Computed values

PBE+D3(BJ) run on Mo2Zr2Se3Te5, sheet finished: mean nearest-neighbor separation = 2.701 Å, thickness excluding van der Waals radii = 10.37 Å, lattice constant a = 3.589 Å, b lattice parameter = 6.171 Å, Zr-site bond length averaged over the 8 nearest neighbours = 2.977 Å